Formula & Space group & System & Functional & Remark & Result \\
\hline
wurtzite AlN & P6$_3$mc, #186 & Mo$_\text{Al}$ center, lowest-energy configuration for each charge state & HSE & the spin is unsure; not checked against measurements & lowest principal elastic dipole moment at charge 0 (positive sign: defect expands the lattice) 2.0 eV; intermediate principal elastic dipole component, charge 0 (sign convention: positive = expansive) 9.0 eV; largest eigenvalue of the defect force-dipole tensor at charge 0 (positive when the defect expands the lattice) 11.3 eV \\
O-site F in amorphous Ga-Zn mixed oxide ([Ga]:[Zn] = 2:1) & - & at an O site with original Ga–O bond lengths of 1.84, 1.86 and 1.87 Å, E$_F$ at the CBM, referenced to ½F$_2$ and ½O$_2$ & DD-PBE0 & a learned potential made the glass; not checked against measurements; one site in one model; the ion has left its site, so it's more like an interstitial near a neutral vacancy & energy required to form the defect in charge state -1 0.27 eV \\
Cl-exchanged Si(111):H (one H per top Si atom) with 7.8 H per nm² converted to Cl & - & removal of one surface atom as SiCl2(g), 1.15 nm² surface cell & rev-vdW-DF2//r2SCAN+rVV10 & not checked against measurements; an upper bound & E$_{rem}$, lowest value among the sites found, any ligands sourced from the surface 5.12 eV \\
clean (0001) facet of Ru & - & reaction [CHO2]* + HfCp(NMe2)3 → NMe2* + [CHO2]Hf(C5H5)(NMe2)2* (HfCp(NMe2)3 = (cyclopentadienyl)tris(dimethylamido)hafnium) at a full inhibitor layer of HCOOH (bound by HCOOH → CHO2* + ½ H2; 7.6 per nm²), 1.57 nm² supercell & r2SCAN+rVV10 & not checked against measurements; a surface atom is drawn up, over an unknown barrier; from a constrained structure, not a true saddle & TS energy relative to separated reactants 3.32 eV; ΔE‡ (from the adsorbed state) 4.44 eV \\